Calculated properties

According to r²SCAN, hexagonal Zr2Ti3Al intermetallic (space group P-62c, No. 190) has a Vzz(Zr) of 1.60 ×10²¹ V/m², a Zr-site field-gradient asymmetry parameter of 0.00, a Zr quadrupolar coupling magnitude of 6.81 MHz, a highest pure quadrupole resonance frequency of zirconium of 2.04 MHz, a Vzz(Ti) of 4.12 ×10²¹ V/m² and a Ti-site field-gradient asymmetry parameter of 0.11. According to r²SCAN+rVV10, hexagonal KAs4O6Br (space group P6/mmm, No. 191) has a Vzz(Br) of 1.61 ×10²¹ V/m², a Br-site field-gradient asymmetry parameter of 0.00, a Br quadrupolar coupling magnitude of 12.0 MHz and a highest pure quadrupole resonance frequency of bromine of 6.01 MHz.